DFT results

At the HISS level, the (10-11) surface of SrMg2As2 [P-3m1] (13.5 Å film) shows a valence band maximum below the vacuum level of 4.34 eV.
According to HISS, FrH<sub>2</sub>Na (100) [P4/nmm, No. 129] (13.5 Å film) has a valence band maximum below the vacuum level of 4.50 eV.
According to r2SCAN, Cd<sub>3</sub>S<sub>2</sub>Se (10-10) [P6<sub>3</sub>mc, No. 186] (3.6 Å film) has a valence band maximum below the vacuum level of 5.84 eV.
According to LDA, Mg<sub>3</sub>O<sub>8</sub>V<sub>2</sub> (0001) [R-3m, No. 166] (13.7 Å film) has a valence band maximum below the vacuum level of 7.18 eV.
According to HSE06, neutral S on the Se site (site 2 of 2) in a sheet of S<sub>2</sub>Se<sub>4</sub>Zr<sub>3</sub> (27-atom cell) has a valence band maximum below the vacuum level of 6.46 eV.
At the PBEsol+D3(BJ) level, AgCl<sub>3</sub>Na<sub>2</sub> (001) [Immm, No. 71] (11.7 Å film) shows a valence band maximum below the vacuum level of 4.79 eV.
According to r2SCAN+D3(BJ)-ATM, Cd<sub>2</sub>HgSSe<sub>2</sub> (100) [Cmc2<sub>1</sub>, No. 36] (12.8 Å film) has a valence band maximum below the vacuum level of 5.90 eV.
According to r2SCAN+D3(BJ), ordered Hg<sub>0.5</sub>Zn<sub>0.5</sub>S<sub>0.5</sub>Se<sub>0.5</sub> (11-20) [R3m, No. 160] (8.1 Å film) has a valence band maximum below the vacuum level of 5.91 eV.